[HSEsol] PZT 50/50 (Pb2ZrTiO6) (Imm2): calculated direct gap Eg,dir = 4.253 eV
[r²SCAN] Ti2SiGeO8 (Imm2), -1% biaxial strain in the (001) plane: calculated direct gap Eg,dir = 1.923 eV
[PBE] Al4SbAs2P (P-42m): calculated direct gap Eg,dir = 0.626 eV
[PBE] YCuTe2 (P3m1), -1.2% biaxial strain in the (10-10) plane: calculated direct gap Eg,dir = 1.159 eV